1. LaMnZn2 (space group P4/mmm, #123): PBEsol mass density 7.336 g/cm^3, mean nearest-neighbour (NN) spacing 2.765 Å, a-axis lattice constant 3.205 Å, cell parameter along the c axis 7.153 Å, mean distance between the zinc site and the 13 closest atoms 2.980 Å
2. ordered NiGe0.25Si0.75 (space group Pm, #6), [001], [100] shear strain component = +3.38%: optB88-vdW electronic density of states near the Fermi level (within about 0.2 eV) 0.308 states/eV per atom, E_strain 5.383 meV atom⁻¹, shearing stress 3.990 GPa
3. NbZrCN (space group P4/mmm): PBEsol mass density 7.632 g/cm^3, mean nearest-neighbour (NN) spacing 2.246 Å, a-axis lattice constant 3.176 Å, cell parameter along the c axis 4.534 Å, mean distance between the niobium site and the 6 closest atoms 2.253 Å
4. NiPd (space group C2/m): EAM (force field) Voigt–Reuss–Hill shear modulus 44.44 GPa, E_VRH 121.7 GPa, VRH Poisson's ratio 0.369, polycrystalline longitudinal sound velocity 4.529 km s⁻¹, transverse sound velocity v_t of the polycrystalline aggregate 2.062 km s⁻¹, Debye characteristic temperature from elastic data 293.4 K
5. Al2As6Ga3In (space group P3m1, #156), +1% equibiaxial strain in (11-20): r2SCAN calculated E_g^dir 0.623 eV
6. Hg4SSe2Te (space group P-42m, #111): PBEsol enthalpy of formation -0.16 eV atom⁻¹
7. ClNPt2 (space group P42, #77), +0.5% equibiaxial strain in (001): PET-OMat-S (machine-learned potential) E_strain 0.402 meV atom⁻¹, mean in-plane stress (negative in compression) 0.588 GPa
8. C40 NbSi2 (space group P6422, #181), -2.4% equibiaxial strain in (0001): PBEsol electronic density of states near the Fermi level (within about 0.2 eV) 0.427 states/eV per atom, E_strain 24.58 meV atom⁻¹, mean in-plane stress (negative in compression) -11.41 GPa
9. Ge2Ni3PtSi2 (space group Pm, #6), +1% [010] uniaxial strain: r2SCAN electronic density of states near the Fermi level (within about 0.4 eV) 0.289 states/eV per atom, E_strain 0.630 meV atom⁻¹, σ (uniaxial, tension positive) 1.239 GPa
10. MoNbNi6 (space group P-6m2, #187): MACE-MPA-0 (machine-learned potential) (remark: without LO-TO splitting) maximum zone-center phonon frequency (no LO-TO splitting) 236 1/cm
11. BiCs2O4Sb (space group C2, #5): PBEsol enthalpy of formation -1.29 eV atom⁻¹
12. NbO6Pb2Sc (space group P4/mmm, #123): GLLB-SC (remark: doubtful) orientationally averaged effective hole mass (harmonic average) 0.622 m_e